Q: What does DFT (r2SCAN) give for ErIn2Ga4 (space group #65)?
A: The ρ_calc is 7.53 g/cm^3 and the density of states at the Fermi energy is 0.366 per eV per atom.

Task: estimate the hybrid DFT (HSE06) result for LaZn2PN4 (space group #121).
Answer: BTE-calculated a-axis lattice thermal conductivity κL at T = 300 K at the HSE06 level 10.00 W m⁻¹ K⁻¹, b-axis lattice thermal conductivity at 300 K (HSE06, phonon BTE) 10.00 W m⁻¹ K⁻¹, lattice thermal conductivity along the c axis at 300 K (BTE, HSE06) 6.71 W m⁻¹ K⁻¹, MFP below which phonons contribute 50% of κ_lat at 300 K (HSE06, BTE) 71.4 nm, average lattice thermal conductivity without isotope scattering at 300 K from the Boltzmann transport equation using HSE06 9.09 W m⁻¹ K⁻¹ and proportion of heat-carrying phonon scattering due to 4-phonon interactions at 300 K (Peierls-Boltzmann equation, HSE06 hybrid functional) 5.5 %

Task: estimate the r2SCAN+rVV10 result for Tl4TiO3S (space group #11).
Answer: ρ_calc 7.61 g/cm^3 and cohesive energy (E_coh) 4.39 eV/atom

Task: estimate the r2SCAN+rVV10 result for Ga3GeSbAs2 (space group #44).
Answer: heat of formation -0.26 eV/atom

Q: What does DFT (r2SCAN) give for lithium aluminum oxide (space group #115)?
A: The energy relative to competing phases is 60 meV atom⁻¹.

Task: estimate the PBE0 result for RbTlEr4Ta2W4O24 (space group #5) (remark: 4f levels left out).
Answer: calculated band gap 5.20 eV

Q: What does r2SCAN+rVV10 give for PbInSeI (space group #11)?
A: The ρ_calc is 6.74 g/cm^3, the energy relative to competing phases is 33 meV atom⁻¹ and the cohesive energy (E_coh) is 3.03 eV/atom.

Task: estimate the DD-r2SCANH with spin-orbit coupling result for InAl2Sb3 (space group #44).
Answer: calculated band gap 1.48 eV